Formula, Theory, Remark, Result
interface of InP with MgSSe (Se content 75%) grown on InP(110), HSE06 + SOC, this method failed a lab check: barrier for electrons, electron barrier from InP into MgS0.25Se0.75 0.771 eV
monolayer ZrNCl on Sc(0001), r2SCAN+rVV10 with HSE06 band edges, "the sheet didn't stay whole; this method failed a lab check: a barrier's change between two contacts, against spectra", n-type SBH -0.434 eV; p-type SBH 3.316 eV
Ni2Si(100)/Lu2Si2O7(110), r2SCAN+rVV10 with HSE06 band edges, this method failed a lab check: a barrier's change between two metals on one substrate, n-type SBH 2.35 eV; p-type SBH 4.37 eV
YH2 on GaN(0001), r2SCAN, -, interfacial energy 0.96 J/m2
crystalline Zr3YN4 on amorphous Al2O3 with 7 O/nm² between them, r2SCAN, a learned potential made the glass, vacuum WF of the gate electrode with the dielectric removed 4.328 eV
Si(100)/Sr2Ta2O7(010) interface, r2SCAN+rVV10 with HSE06 band edges, -, hole barrier from Si into Sr2Ta2O7 3.70 eV; electron barrier from Sr2Ta2O7 into Si 0.45 eV
CuS(0001) on top of Ir(100), r2SCAN+rVV10, -, work of interfacial separation 2.95 J/m2; minimum atom–atom distance between film and substrate 2.26 Å; Φ(CuS) − Φ(Ir) -1.94 eV
Fm-3m Rh(110) on Pna21 BeSiN2(010), r2SCAN+rVV10 with HSE06 band edges, this method failed a lab check: a barrier's change between two metals on one substrate, n-type SBH 3.88 eV; p-type SBH 2.62 eV